Within LDA, Mo substituting for Cd in chalcopyrite CdSiAs2 (space group I-42d) (10% Mo) is found to have a theoretical HOMO-LUMO energy gap ΔE_HL of 0.130 eV.

Within HSE06, a neutral missing Cd atom (v_Cd) (site 6 of 6) in triclinic cadmium sulfide (CdS) (space group P1, no. 1) (36-atom host supercell) is found to have a theoretical largest gap near E_F of 1.800 eV and a theoretical HOMO-LUMO energy gap ΔE_HL of 0.000 eV. When undoped CdS (P63mc) is measured, the band gap is 2.42 eV (bulk).

Within r2SCAN+rVV10+SOC, TaTi4WRu6 (space group Imm2) (remark: doubtful: it includes the strain energy of another functional's geometry) is found to have a formation energy of -0.57 eV/atom.

cubic Sr2MgAg (space group Fm-3m, no. 225) was studied in WC, where its mean density of states in a window of roughly ±0.4 eV centred on E_F equals 0.808 states/eV per atom.

tetragonal Ni2CuAl(100) (space group I4/mmm, no. 139) (slab thickness = 7.4 Å) was studied in LDA, where its E_vac − E_F equals 4.96 eV.

tetragonal BaIn3Bi (space group I4mm, no. 107) was studied in PBEsol, where its volume equals 31.9 Å³ per atom.

Within LDA, trigonal AlSiS3 (space group P-31m, no. 162) is found to have a conduction-band effective mass of 0.43 m_e.

A Mg substitutional on Zn (Mg_Zn) (site 2 of 2) in orthorhombic Hf2Zn3Ga (space group Fmmm, no. 69) (substituted fraction x = 1/18) was studied in r2SCAN+SOC, where its mean density of states in a window of roughly ±0.4 eV centred on E_F equals 0.408 states/eV per atom.

Within PBEsol, tetragonal SrMgLaIn (space group P4mm, no. 99) is found to have a volume of 31.7 Å³ per atom.

tetragonal TiRh5Zn2(100) (space group I4/mmm, no. 139) (slab thickness = 7.8 Å) was studied in HSE12, where its theoretical band gap equals 0.00 eV.

monoclinic LiSeAsS(010) (space group Cm, no. 8) (slab thickness = 10.6 Å) was studied in PBEsol, where its valence band maximum below the vacuum level equals 5.18 eV.

Within SevenNet-0+D3(BJ) (machine-learned potential), tetragonal Ti2GeO6(001) (space group P42/mnm, no. 136) (slab thickness = 4.4 Å) is found to have a surface energy γ of 2.29 J/m².

Within HSE06, a neutral Cu-on-Pd antisite (Cu_Pd) (site 5 of 5) in tetragonal TaPd14Cu (space group P4/mmm, no. 123) (32-atom supercell, elemental reference states) (remark: doubtful: it includes the strain energy of another functional's geometry) is found to have a defect formation enthalpy ΔH_f of -0.14 eV.

Within PBEsol, a La substitutional on Y (La_Y) in cubic MgYCu2 (space group Fm-3m, no. 225) (substituted fraction x = 1/8) is found to have a mean density of states in a window of roughly ±0.4 eV centred on E_F of 0.643 states/eV per atom.

A Si substitutional on As (Si_As) in tetragonal CaPd2PAs (space group I4mm, no. 107) (substituted fraction x = 1/9) was studied in r2SCAN, where its mean density of states in a window of roughly ±0.4 eV centred on E_F equals 0.384 states/eV per atom.

A neutral He interstitial defect (He_i) in tetragonal SrPdZnGe2 (space group I-4m2, no. 119) (25-atom host supercell) was studied in HSE06, where its mean density of states in a window of roughly ±0.4 eV centred on E_F equals 0.264 states/eV per atom.